Computed values

Task: estimate the LAK on r2SCAN geometries result for a Ga atom (bonded to 4 O; 2.86 Å from the defect) at an O vacancy (charge 0; the missing O was bonded to 1 In and 2 Ga; nearest metals Ga at 1.4 Å, In at 2.0 Å, Ga at 2.7 Å, Ga at 2.9 Å and Ga at 3.3 Å) in amorphous ternary oxide containing indium and gallium in a mole ratio of 1 to 5 (remark: such values missed their lab check; a learned potential made the glass).
Answer: ⁷¹Ga quadrupole coupling C_Q (eQV_zz/h) 26.1 MHz

Q: What does HSE06 on r2SCAN geometries give for a Ga atom (bonded to 4 O; 3.64 Å from the defect) at an O vacancy with one H 4.0 Å away (charge -1; as H on metal; the missing O was bonded to 2 Ga and 2 Zn; the metals nearest to the vacant site are Ga at 1.3 Å, Zn at 1.8 Å, Zn at 2.1 Å, Zn at 3.2 Å and Zn at 3.4 Å) in amorphous Ga-Zn oxide (Ga:Zn = 1:1) (remark: such values missed their lab check; a learned potential made the glass; metals trap two of the electrons)?
A: The ⁷¹Ga quadrupole coupling C_Q (eQV_zz/h) is -17.5 MHz.

Q: What does r2SCAN give for a Ga atom (bonded to 4 O; to 5 O without the defect; 2.42 Å from the defect) at an O vacancy (charge +2; the missing O was bonded to 3 Ga and 1 Zn; nearest metals Zn at 2.3 Å, Ga at 2.4 Å, Ga at 2.5 Å, Ga at 2.6 Å and Ga at 3.2 Å) in amorphous ternary oxide containing gallium and zinc in a mole ratio of 5 to 1 (remark: such values missed their lab check; a learned potential made the glass; includes a lasting rearrangement of the glass)?
A: The ⁷¹Ga quadrupole coupling C_Q (eQV_zz/h) is 25.3 MHz and the quadrupolar asymmetry is 0.14.

Q: What does HSE06 on r2SCAN geometries give for a Ga atom (bonded to 4 O; 3.50 Å from the defect) at an O vacancy with one H 3.9 Å away (charge -1; as H on metal; the missing O was bonded to 2 In and 1 Ga; the metals nearest to the vacant site are In at 1.6 Å, In at 2.0 Å, In at 2.9 Å, In at 3.5 Å and Ga at 3.5 Å) in low-density amorphous InGaZnO4 (5.24 g/cm³) (remark: such values missed their lab check; a learned potential made the glass; metals trap two of the electrons, and in HSE06 such forms are almost never as stable as charge +1)?
A: The ⁷¹Ga quadrupole coupling C_Q (eQV_zz/h) is -17.0 MHz.

Q: What does LAK on r2SCAN geometries give for a Ga atom (bonded to 4 O; 3.50 Å from the defect) (the lower in coupling of 2 such) at an O vacancy holding two H (charge +2; as one H on metal and a hydroxyl; the missing O was bonded to 2 In and 1 Ga; nearest metals Ga at 1.9 Å, In at 2.7 Å, Ga at 3.0 Å, Ga at 3.2 Å and In at 3.4 Å) in amorphous In-Ga oxide (In:Ga = 1:2) (remark: such values missed their lab check; a learned potential made the glass)?
A: The ⁷¹Ga quadrupole coupling C_Q (eQV_zz/h) is 17.4 MHz.

Q: What does LAK on r2SCAN geometries give for a Ga atom (bonded to 4 O; 3.97 Å from the defect) at an O vacancy holding one H (charge +1; as H on metal; the missing O was bonded to 3 Ga; nearest metals Ga at 1.8 Å, Ga at 2.2 Å, Ga at 2.3 Å, Ga at 3.1 Å and Ga at 3.6 Å) in Ga2O3 in the amorphous state (remark: such values missed their lab check; a learned potential made the glass)?
A: The ⁷¹Ga quadrupole coupling C_Q (eQV_zz/h) is 22.2 MHz.

Q: What does HSE06 on r2SCAN geometries give for a Ga atom (bonded to 4 O; to 5 O without the defect; 3.30 Å from the defect) at interstitial H (charge -1; as a hydroxyl; nearest metals Ga at 2.3 Å, Zn at 2.5 Å, In at 2.6 Å, Ga at 3.1 Å and In at 3.1 Å) in amorphous InGaZnO_x (In/Ga/Zn molar ratio 2/3/1) (remark: such values missed their lab check; a learned potential made the glass; metals trap two of the electrons, and in HSE06 such forms are almost never as stable as charge +1; includes a lasting rearrangement of the glass)?
A: The ⁷¹Ga quadrupole coupling C_Q (eQV_zz/h) is 25.0 MHz.

Q: What does LAK on r2SCAN geometries give for a Ga atom (bonded to 4 O; 2.39 Å from the defect) at interstitial H (charge -1; as a hydroxyl; nearest metals Zn at 2.2 Å, Zn at 2.4 Å, Ga at 2.4 Å, Zn at 2.7 Å and Zn at 2.8 Å) in amorphous In-Ga-Zn oxide (In:Ga:Zn = 1:3:6) (remark: such values missed their lab check; a learned potential made the glass; metals trap two of the electrons, and in HSE06 such forms are almost never as stable as charge +1; includes a lasting rearrangement of the glass)?
A: The ⁷¹Ga quadrupole coupling C_Q (eQV_zz/h) is 18.3 MHz.

Task: estimate the LAK on r2SCAN geometries result for a Ga atom (neighbours O at 1.82, 1.86 and 1.91 Å; H at 1.61 Å; nearest metal Ga at 3.06 Å; 1.61 Å from the defect) at an O vacancy with one H 3.6 Å away (charge -1; as H on metal; the missing O was bonded to 2 Ga and 1 Zn; the metals nearest to the vacant site are Ga at 1.5 Å, Ga at 1.6 Å, Zn at 2.1 Å, Ga at 3.2 Å and Ga at 3.2 Å) in amorphous ternary oxide containing gallium and zinc in a mole ratio of 2 to 1 (remark: such values missed their lab check; a learned potential made the glass; metals trap two of the electrons; includes a lasting rearrangement of the glass).
Answer: ⁷¹Ga quadrupole coupling C_Q (eQV_zz/h) -13.1 MHz and quadrupolar asymmetry 0.51

Q: What does HSE06 on r2SCAN geometries give for a Ga atom (bonded to 4 O at 1.83 to 1.85 Å) (the higher in coupling of 2 such) in amorphous InGaZnO_x (In/Ga/Zn molar ratio 1/3/2) (pristine structure from quench run 8) (remark: such values missed their lab check; a learned potential made the glass)?
A: The ⁷¹Ga quadrupole coupling C_Q (eQV_zz/h) is 22.1 MHz.

Task: estimate the HSE06 on r2SCAN geometries result for a Ga atom (bonded to 4 O; 3.97 Å from the defect) at interstitial H (charge -1; as a hydroxyl; nearest metals Ga at 2.5 Å, Zn at 2.7 Å, In at 2.7 Å, Ga at 3.0 Å and In at 3.0 Å) in amorphous InGaZnO_x (In/Ga/Zn molar ratio 1/4/1) (remark: such values missed their lab check; a learned potential made the glass; it may ionize in a larger cell; metals trap two of the electrons, and in HSE06 such forms are almost never as stable as charge +1; includes a lasting rearrangement of the glass; the sign means little, as η is near 1).
Answer: ⁷¹Ga quadrupole coupling C_Q (eQV_zz/h) 21.1 MHz

Task: estimate the r2SCAN result for a Ga atom (bonded to 5 O at 1.82 to 2.09 Å) in amorphous In-Ga oxide (In:Ga = 1:1) (defect-free, quenched sample 8) (remark: such values missed their lab check; a learned potential made the glass).
Answer: ⁷¹Ga quadrupole coupling C_Q (eQV_zz/h) -14.2 MHz and quadrupolar asymmetry 0.28

Q: What does HSE06 on r2SCAN geometries give for a Ga atom (bonded to 5 O at 1.90 to 2.14 Å) in amorphous InGaZnO_x (In/Ga/Zn molar ratio 2/1/3) (pristine structure from quench run 7) (remark: such values missed their lab check; a learned potential made the glass)?
A: The ⁷¹Ga quadrupole coupling C_Q (eQV_zz/h) is 20.3 MHz.

Q: What does HSE06 on r2SCAN geometries give for a Ga atom (bonded to 5 O; 3.31 Å from the defect) at interstitial H (charge -1; as H on metal; nearest metals In at 1.8 Å, Ga at 2.4 Å, Ga at 2.9 Å, In at 2.9 Å and Zn at 3.0 Å) in amorphous InGaZnO_x (In/Ga/Zn molar ratio 3/2/1) (remark: such values missed their lab check; a learned potential made the glass; usually not the lowest form at this charge)?
A: The ⁷¹Ga quadrupole coupling C_Q (eQV_zz/h) is -29.4 MHz.

Q: What does r2SCAN give for a Ga atom (bonded to 4 O at 1.82 to 1.87 Å) in amorphous ternary oxide containing gallium and zinc in a mole ratio of 1 to 2 (pristine structure from quench run 3) (remark: such values missed their lab check; a learned potential made the glass; the sign means little, as η is near 1)?
A: The ⁷¹Ga quadrupole coupling C_Q (eQV_zz/h) is -17.6 MHz and the quadrupolar asymmetry is 0.97.